compound	symmetry	case	method	remark	surface energy γ [J m-2]
YCuBi2	P4/nmm	(100) surface, 4.5 Å film	PBEsol	-	0.6
CaYCu2Ga4	Amm2	(110) surface, 8.9 Å film	SevenNet-l3i5 (machine-learned potential)	-	1.0
ScRh4 (110) surface	I4/m	8.6 Å thick film	r²SCAN	-	2.7
Na2ThF6 (11-20) surface	P-31m	11.3 Å thick film	PBEsol	-	0.5
Pd2AgCuIn (11-20) surface	R3m	8.7 Å thick film	N12	doubtful: it includes the strain energy of another functional's geometry	0.7
MnFeGe	Pmmn	(010) surface, 5.7 Å film	mBEEF	doubtful: it includes the strain energy of another functional's geometry	1.7
Sc3Co2Si4 (010) surface	C2/m	5.8 Å thick film	r²SCAN	-	2.0
RuIr (001) surface	Pmma	9.4 Å thick film	PBEsol	-	3.3
CsMgI3 (cesium magnesium iodide)	P6_3/mmc	(10-10) facet, 7.0 Å thick film	PBEsol	-	0.1
BaCa2Mg (110) surface	P4/mmm	11.1 Å thick film	PBEsol	-	0.5
Pd6Au2Ag	C2/m	(001) surface, 7.9 Å film	r2SCAN+SOC	doubtful: it includes the strain energy of another functional's geometry	1.8
Hf4ZnAlN2 (11-20) surface	P-6m2	4.8 Å thick film	r²SCAN	-	2.1
BaCaAs2	P-6m2	(11-20) surface, 11.8 Å film	rev-vdW-DF2	doubtful: it includes the strain energy of another functional's geometry	0.9
BaMgAu2Ga (100) surface	I-4m2	8.9 Å thick film	PBEsol	-	0.8
YGaF6	Fm-3m	(001) surface, 8.1 Å film	BLYP	doubtful: it includes the strain energy of another functional's geometry	0.6
Ag2In (010) surface	Pnma	6.3 Å thick film	PBEsol	-	0.9
RbK3Na2As2 (11-20) surface	P3m1	13.3 Å thick film	r²SCAN	-	0.4
MgCd2SSe2	P3m1	(11-20) surface, 3.9 Å film	PBEsol	-	0.3
RuRh2Ga3 (101) surface	P4/mmm	8.5 Å thick film	HISS	doubtful: it includes the strain energy of another functional's geometry	2.4
In3AsSSe2 (100) surface	Pmn2_1	10.3 Å thick film	BEEF-vdW	doubtful: it includes the strain energy of another functional's geometry	0.4
TaRuFeAl (110) surface	F-43m	8.5 Å thick film	PBEsol	doubtful	3.0
Mo2RhNi	I4/mmm	(100) surface, 7.5 Å film	LDA	doubtful: it includes the strain energy of another functional's geometry	3.1
CsLiCd3O4	Cm	(010) surface, 3.7 Å film	TM	doubtful: it includes the strain energy of another functional's geometry	0.6
TiW2 (110) surface	I4/mmm	11.1 Å thick film	LDA	doubtful: it includes the strain energy of another functional's geometry	3.0